r2SCAN, fitted with further neighbours predicts that rhombohedral double perovskite lanthanum nickel manganite has a coupling between nearest neighbours by a fit to many orders (positive if antiferromagnetic) of -12.22 meV.